Simulation summary

Zr5C4N [R-3m] was studied in r2SCAN meta-GGA, where its bulk elastic modulus equals 235 GPa.
MnRu5Al6 [Cmmm] was studied in r2SCAN meta-GGA, where its bulk elastic modulus equals 195 GPa.
AgC3O5N5 [P21/c] was studied in r2SCAN meta-GGA, where its bulk elastic modulus equals 12 GPa.
C8H12FeN2O4S [Pmc21] was studied in r²SCAN+rVV10, where its bulk elastic modulus equals 37 GPa.
Sn2Ge4Te7 [R-3m] was studied in r²SCAN+rVV10, where its bulk elastic modulus equals 36 GPa.
h-erbium manganite was studied in r²SCAN+U, where its bulk elastic modulus equals 174 GPa.
Within r²SCAN+rVV10, monoclinic Ta₂RhS₆ [C2/m] is found to have a bulk elastic modulus of 50 GPa.
Ba3Y(BO3)3 [R-3] was studied in r2SCAN meta-GGA, where its bulk elastic modulus equals 77 GPa.